Simulation summary

With DFT-r2SCAN, we obtain for the (0001) surface of NiMn2O6 (P-31m) (ending in half a plane of Ni over 3 O) a WF of 6.69 eV.
With DFT-r2SCAN, we obtain for the SiU₃ (101) surface (I4/mcm, #140) (top layer U, then USi) a WF of 3.36 eV.
Calculations on the Si₄Ti₅ (110) surface (P4₁2₁2, #92) (top layer Si4Ti5, then 2 Si) with DFT-r2SCAN yield a WF of 4.59 eV.
Calculations on the C₂CoNd (001) surface (Cc, #9) (top layer a half layer of Nd, then C) with DFT-r2SCAN yield a WF of 2.18 eV.
Calculations on the GaMnNi₂ (001) surface (I4/mmm, #139) (top layer a half layer of MnGa, then 2 Ni) with DFT-r2SCAN yield a WF of 4.07 eV.
Calculations on the Al₁₄Ca₁₃ (110) surface (C2/m, #12) (top layer CaAl₂, then Ca) with DFT-r2SCAN yield a WF of 3.16 eV.
With DFT-r2SCAN, we obtain for the B₂GaRh₅Sc₂ (100) surface (P4/mbm, #127) (top layer B, then Rh) a WF of 4.98 eV.
Calculations on the Ag₃PdSc₄ (100) surface (P4/mmm, #123) (top layer a half layer of Sc, then PdAg₃) with DFT-r2SCAN yield a WF of 3.18 eV.
Calculations on the Sc₇Te (010) surface (Cmcm, #63) (top layer 2 Sc, then Sc) with DFT-r2SCAN yield a WF of 3.31 eV.
Calculations on the Ga₃Pd₂Y (0001) surface (P6/mmm, #191) (top layer a half layer of Ga, then YPd₂) with DFT-r2SCAN yield a WF of 4.26 eV.
With r2SCAN+rVV10, we obtain for the Ba₃MnS₆Y (011̄2) surface (R3̄c, #167) (top layer a half layer of S, then S and BaY) a WF of 5.08 eV.
With DFT-r2SCAN, we obtain for the ordered NiGe₀.₂₅Si₀.₇₅ (001) surface (P2₁/m, #11) (top layer Ge, then Ni) a WF of 4.54 eV.
Calculations on the Al₃CuLa (112) surface (I4mm, #107) (top layer Cu, then LaAl₂) with DFT-r2SCAN yield a WF of 3.66 eV.
With DFT-r2SCAN, we obtain for the Au₅Rb (0001) surface (P6/mmm, #191) (top layer a half layer of RbAu₂, then 3 Au) a WF of 3.53 eV.
Calculations on the BaMg₄Sn₂ (100) surface (P4₂/mnm, #136) (top layer Sn, then Mg) with DFT-r2SCAN yield a WF of 3.89 eV.
With DFT-r2SCAN, we obtain for the Ca₂Ga₃Rh₂Sn (010) surface (Cm, #8) (top layer Ca2Ga3Rh2Sn, then Ca2Ga3Rh2Sn) a WF of 3.78 eV.
Calculations on the (01-1) surface of Ti8GeSi7 (P-1) (ending in Ti over Si, Si, Ti and TiGe) with DFT-r2SCAN yield a WF of 3.90 eV.
With DFT-r2SCAN, we obtain for the N₂TiW (001) surface (P4/mmm, #123) (top layer WN, then TiN) a WF of 3.46 eV.
Calculations on the PtRh₂Zr (001) surface (P4/mmm, #123) (top layer ZrPt, then 2 Rh) with DFT-r2SCAN yield a WF of 4.60 eV.
Calculations on the (021) surface of Eu2SiN3 (Cmce) (ending in EuSiN2 over Eu) with DFT-r2SCAN yield a WF of 2.44 eV.
With DFT-r2SCAN, we obtain for the Cu₁₀Sn₃ (101̄1) surface (P6₃/m, #176) (top layer a half layer of Cu, then Sn) a WF of 4.53 eV.
Calculations on the (212) surface of Co13Ir2 (P-1) (ending in Co13Ir2 over Co13Ir2) with DFT-r2SCAN yield a WF of 5.13 eV.
With DFT-r2SCAN, we obtain for the Si₃Sr₅ (112) surface (I4/mcm, #140) (top layer 2 Sr, then Sr) a WF of 2.33 eV.
With DFT-r2SCAN, we obtain for the (110) surface of C15 CaNi2 (Fd-3m) (ending in half a plane of Ni over CaNi) a WF of 3.50 eV.
Calculations on the (0001) surface of Ni3Pb2S2 (R-3m) (ending in half a plane of Pb over S) with DFT-r2SCAN yield a WF of 4.39 eV.
With DFT-r2SCAN, we obtain for the Au₂Hf (110) surface (I4/mmm, #139) (top layer Au2Hf, then Au2Hf) a WF of 4.50 eV.
Calculations on the (100) surface of SnGe3Te4 (Pmmm) (ending in half a plane of Ge2Te2 over SnGeTe2) with r2SCAN+rVV10 yield a WF of 4.27 eV.
Calculations on the CuLaMg₄ (101̄0) surface (P6̄2m, #189) (top layer La, then Mg) with DFT-r2SCAN yield a WF of 2.90 eV.
Calculations on the O₁₇Sr₅Ta₅ (010) surface (Pnnm, #58) (top layer Sr, then O) with DFT-r2SCAN yield a WF of 2.96 eV.
With DFT-r2SCAN, we obtain for the AlFeGa (010) surface (Pmmm, #47) (top layer a half layer of Ga, then FeAl) a WF of 4.77 eV.
Calculations on the A15 CoV₃ (111) surface (top layer 3 V, then Co) with DFT-r2SCAN yield a WF of 3.79 eV.
With DFT-r2SCAN, we obtain for the In₅Sr₄Y (100) surface (P4/mmm, #123) (top layer 4 In (out of 5 In), then Sr₄Y) a WF of 3.88 eV.